Calculations on Si-site As at the (113) twin boundary in the C54 phase of TiSi₂ (on the Si site 2.8 Å from the boundary plane, 1 solute atom per 0.72 nm², a < b < c setting) with r2SCAN (remark: not checked against measurements) yield a segregation energy from substitutional solution in the TiSi₂ bulk (negative when the solute is bound) of 0.00 eV.